Q: What does r2SCAN meta-GGA give for 4H-SiC:Be (P63mc, 1.56% of Si sites, [Be] = 7.6×10²⁰ cm⁻³) (ordered array of neutral impurities on hexagonal (h) sites, 4 nearest-neighbor C, pure host's r2SCAN lattice, local symmetry 3m, spin-orbit coupling neglected) (remark: not checked against measurements; another form is close in energy, and other methods may prefer it; its carriers are neither clearly free nor bound; the valence band edge is ill-defined)?
A: The shift on doping of the lowest level into which the valence band edge splits (minority spin) is -0.162 eV, the spectral weight of the lowest level into which the valence band edge splits (minority spin) is 50 %, the shift on doping of the second-lowest level into which the valence band edge splits (minority spin) is 0.338 eV and the spectral weight of the second-lowest level into which the valence band edge splits (minority spin) is 49 %.

Task: estimate the HSE06 on r2SCAN geometries result for β-Ga₂O₃ (space group C2/m) doped with 1.6×10²¹ cm⁻³ Pb (4.17% substitution on the Ga sublattice) (neutral dopant in a periodic supercell, site coordinated by 6 O, undoped r2SCAN lattice parameters, C_s site symmetry, without SOC) (remark: not checked against measurements; another form is close in energy, and other methods may prefer it).
Answer: shift on doping of the lowest level into which the valence band edge splits (minority spin) -0.029 eV, spectral weight of the lowest level into which the valence band edge splits (minority spin) 17 %, shift on doping of the second-lowest level into which the valence band edge splits (minority spin) 0.035 eV and spectral weight of the second-lowest level into which the valence band edge splits (minority spin) 67 %